DFT results

PET-OMAD-S (machine-learned potential) run on YAuSe2 (C2/m) finished: Voigt–Reuss–Hill shear modulus = 7.72 GPa, VRH Young's modulus = 21.98 GPa, Poisson's ratio (Hill) = 0.423, polycrystalline longitudinal elastic wave velocity vl = 3.038 km/s, polycrystalline transverse sound velocity = 1.108 km/s, Debye temperature ΘD from the average sound velocity = 121.5 K
SevenNet-l3i5 (machine-learned potential) run on Y₆N₃S₂O (C2/m) finished: Voigt–Reuss–Hill shear modulus = 65.27 GPa, VRH Young's modulus = 168.6 GPa, Poisson's ratio (Hill) = 0.291, polycrystalline longitudinal elastic wave velocity vl = 6.389 km/s, polycrystalline transverse sound velocity = 3.467 km/s, Debye temperature ΘD from the average sound velocity = 450.5 K
PBEsol run on Cs₂SrCdCl₆ (Fm3̄m) finished: Voigt–Reuss–Hill shear modulus = 11.65 GPa, VRH Young's modulus = 30.76 GPa, elastic stiffness constant C11 = 55.98 GPa, elastic stiffness constant C12 = 14.74 GPa, elastic stiffness constant C44 = 7.79 GPa
PET-OMat-S+D3(BJ) (machine-learned potential) run on Te2P2S (R-3m) finished: Voigt–Reuss–Hill shear modulus = 41.23 GPa, VRH Young's modulus = 97.65 GPa, elastic stiffness constant C11 = 118.8 GPa, elastic stiffness constant C12 = 24.84 GPa, elastic stiffness constant C13 = 20.41 GPa, elastic stiffness constant C33 = 97.37 GPa